Computed values

When Tm2CdS4 [Fd-3m] is calculated with BSE on r2SCAN, the S K-edge XLD is 0.00 Mb and the energy of the first S K-edge peak below the conduction band minimum (BSE) is -3.8 eV.
We ran BSE on r2SCAN on β-Na2S2 and found that its S K-edge XLD is 1.08 Mb and its energy of the first S K-edge peak below the conduction band minimum (BSE) is 2.6 eV.